DFT results

Hf2ZrSnS8 [Pm] | HSE03 | theoretical direct gap E_g,dir: 1.790 eV
(110) LiTlSe2 surface [No. 122], thickness t = 4.2 Å | sX-LDA | theoretical direct gap E_g,dir: 2.170 eV